| compound | space group | system | method | remark | result |
|---|---|---|---|---|---|
| Cu<sub>3</sub>NiCo<sub>2</sub> | P3m1 | (11-20) slab, 3.7 Å film | DFT-HSE06 | - | density of states within about 0.2 eV of the Fermi level 0.228 states/eV per atom; spin polarisation near the Fermi level -5.63 %; largest spin moment on one atom 2.185 μB |
| GaZnSr | Imm2 | (010) slab, 11.3 Å film | DFT-HSE06 | doubtful | density of states within about 0.2 eV of the Fermi level 0.329 states/eV per atom |
| RhTa<sub>4</sub> | - | (110)-cut slab, about 10 Å thick ({310} on the underlying cubic axes), with Nb for the outermost Ta | DFT-r2SCAN | - | density of states within about 0.2 eV of the Fermi level 1.198 states/eV per atom |
| Pd<sub>2</sub>Pt<sub>4</sub>V | C2/m | (110) slab, 3.5 Å film | DFT-PBEsol | - | density of states within about 0.2 eV of the Fermi level 0.986 states/eV per atom |
| NiMgN | P4/mmm | (110) slab, 13.2 Å film | DFT-r2SCAN | - | density of states within about 0.2 eV of the Fermi level 0.378 states/eV per atom; spin polarisation near the Fermi level -23.61 % |
| ZnZr<sub>3</sub>N | Cmcm | (110) slab, 6.4 Å film | DFT-r2SCAN | - | density of states within about 0.2 eV of the Fermi level 1.001 states/eV per atom |
| TiRu2Ge | Fm-3m | (110) surface, 10.6 Å film | TASK | - | density of states within about 0.2 eV of the Fermi level 0.378 states/eV per atom |
| RuTi<sub>4</sub> | R-3m | (10-10) slab, 5.1 Å film | DFT-r2SCAN | - | density of states within about 0.2 eV of the Fermi level 1.462 states/eV per atom |
| AuY<sub>2</sub>Mg | - | (110)-cut slab, about 8 Å thick, with Hg for the outermost Au | vdW-DF-cx | - | density of states within about 0.2 eV of the Fermi level 1.345 states/eV per atom |
| Sr2P | Fd-3m | (001) surface, 12.5 Å film | r2SCAN+SOC | - | density of states within about 0.2 eV of the Fermi level 0.469 states/eV per atom |
| GaNiYb | Pnma | (001) slab, 11.0 Å film | DFT-PBEsol | - | density of states within about 0.2 eV of the Fermi level 1.531 states/eV per atom |
| Au2SnBi2 | P21/m | (010) surface, 4.3 Å film | DFT-PBEsol | - | density of states within about 0.2 eV of the Fermi level 0.243 states/eV per atom |
| Sr2LaTe3 | - | (11-20) film, about 9 Å thick ({110} on the underlying cubic axes) | DFT-PBEsol | - | density of states within about 0.2 eV of the Fermi level 0.370 states/eV per atom |
| HfZrZn4 | Immm | (100) surface, 4.3 Å film | DFT-PBEsol | - | density of states within about 0.2 eV of the Fermi level 1.195 states/eV per atom |
| ordered Sr<sub>1.5</sub>Ca<sub>0.5</sub>Zn | P4mm | - | DFT-r2SCAN | - | density of states within about 0.2 eV of the Fermi level 0.824 states/eV per atom |
| α-Nb<sub>3</sub>Br<sub>8</sub> | - | two-dimensional crystal, 2 layers | DFT (LDA) | - | density of states within about 0.2 eV of the Fermi level 0.485 states/eV per atom |
| Zr6Mn7 | R-3m | (10-11) surface, 8.4 Å film | DFT-PBEsol | doubtful: the cells may be in different spin or electronic states, so their differences needn't come from the stated change | density of states within about 0.2 eV of the Fermi level 1.237 states/eV per atom |
| Pt<sub>5</sub>Rh<sub>2</sub>Fe<sub>2</sub> | Fmmm | - | BEEF-vdW | - | density of states within about 0.2 eV of the Fermi level 0.993 states/eV per atom; spin polarisation near the Fermi level -9.16 %; largest spin moment on one atom 3.137 μB |
| Zr<sub>2</sub>N | I4<sub>1</sub>/amd | (110) slab, 7.9 Å film | DFT-PBEsol | - | density of states within about 0.2 eV of the Fermi level 0.749 states/eV per atom |
| B19 VPt | Pmma | (001) surface, 19.0 Å film | DFT-r2SCAN | - | density of states within about 0.2 eV of the Fermi level 1.060 states/eV per atom |
| NiB<sub>4</sub> | R-3m | (11-20) slab, 10.1 Å film | DFT-r2SCAN | - | density of states within about 0.2 eV of the Fermi level 0.212 states/eV per atom |
| GaCoRuZr | F-43m | - | DFT-r2SCAN | - | density of states within about 0.2 eV of the Fermi level 0.100 states/eV per atom |
| YRh2Sn | P63/mmc | (10-10) surface, 11.5 Å film | DFT-PBEsol | - | density of states within about 0.2 eV of the Fermi level 0.714 states/eV per atom |
| Sn<sub>3</sub>ScMg<sub>2</sub> | - | (100)-cut slab, about 9 Å thick ({110} on the underlying tetragonal axes), with In for the outermost Mg | DFT (LDA) | - | density of states within about 0.2 eV of the Fermi level 0.535 states/eV per atom |
| Ti<sub>3</sub>SiC | Pnma | (001) slab, 11.8 Å film | DFT-r2SCAN | - | density of states within about 0.2 eV of the Fermi level 0.783 states/eV per atom |
| BiPd<sub>2</sub> | P-62m | - | BEEF-vdW | - | density of states within about 0.2 eV of the Fermi level 0.566 states/eV per atom |
| Pt<sub>2</sub>HfSi<sub>2</sub> | I4/mmm | (100) slab, 7.9 Å film | TASK | - | density of states within about 0.2 eV of the Fermi level 0.383 states/eV per atom |
| In<sub>2</sub>Au<sub>3</sub>Sb | Cmcm | (010) slab, 3.7 Å film | HSEsol | - | density of states within about 0.2 eV of the Fermi level 0.440 states/eV per atom |
| Co4Pt3Pd2Ni | P4/mmm | (110) surface, 5.6 Å film | DFT-HSE06 | doubtful: the cells may be in different spin or electronic states, so their differences needn't come from the stated change | density of states within about 0.2 eV of the Fermi level 0.342 states/eV per atom; spin polarisation near the Fermi level -27.06 %; largest spin moment on one atom 2.554 μB |
| BiSnCuTe<sub>3</sub> | P2<sub>1</sub>/m | (100) slab, 9.0 Å film | DFT-HSE06 | - | density of states within about 0.2 eV of the Fermi level 0.124 states/eV per atom |
| InAu<sub>4</sub>Ca<sub>5</sub> | P4/mmm | (110) slab, 10.1 Å film | HSE12s | - | density of states within about 0.2 eV of the Fermi level 0.521 states/eV per atom |
| SnPd<sub>2</sub>BaSb | P2<sub>1</sub>/m | (010) slab, 7.0 Å film | HISS | - | density of states within about 0.2 eV of the Fermi level 0.484 states/eV per atom |